Simulation summary

NiIn3 (space group Cmcm) was studied in r²SCAN, where its reflectance at a wavelength of 450 nm equals 67 %, its reflectance at a wavelength of 550 nm equals 68 %, its reflectance at a wavelength of 633 nm equals 69 % and its reflectance at a wavelength of 650 nm equals 69 %.
Au8In2Al (space group C2/m) was studied in r²SCAN, where its reflectance at a wavelength of 450 nm equals 66 %, its reflectance at a wavelength of 550 nm equals 75 %, its reflectance at a wavelength of 633 nm equals 81 % and its reflectance at a wavelength of 650 nm equals 81 %.
Within r²SCAN, Rh₂CrSi (space group No. 139) is found to have a reflectance at a wavelength of 450 nm of 60 %, a reflectance at a wavelength of 550 nm of 63 %, a reflectance at a wavelength of 633 nm of 59 % and a reflectance at a wavelength of 650 nm of 59 %.
YPd₄Au (space group No. 216) was studied in r²SCAN, where its reflectance at a wavelength of 450 nm equals 62 %, its reflectance at a wavelength of 550 nm equals 57 %, its reflectance at a wavelength of 633 nm equals 59 % and its reflectance at a wavelength of 650 nm equals 59 %.
CaPdZnGa (space group No. 160) was studied in r²SCAN, where its reflectance at a wavelength of 450 nm equals 43 %, its reflectance at a wavelength of 550 nm equals 66 %, its reflectance at a wavelength of 633 nm equals 72 % and its reflectance at a wavelength of 650 nm equals 72 %.
Within r²SCAN, Ca3Zn9Al2 (space group Immm) is found to have a reflectance at a wavelength of 450 nm of 66 %, a reflectance at a wavelength of 550 nm of 65 %, a reflectance at a wavelength of 633 nm of 69 % and a reflectance at a wavelength of 650 nm of 69 %.
Within r²SCAN, Sc₄RuPt₃ (space group No. 139) is found to have a reflectance at a wavelength of 450 nm of 35 %, a reflectance at a wavelength of 550 nm of 45 %, a reflectance at a wavelength of 633 nm of 56 % and a reflectance at a wavelength of 650 nm of 58 %.
MoGa3 (space group C2/m) was studied in r²SCAN, where its reflectance at a wavelength of 450 nm equals 53 %, its reflectance at a wavelength of 550 nm equals 52 %, its reflectance at a wavelength of 633 nm equals 52 % and its reflectance at a wavelength of 650 nm equals 52 %.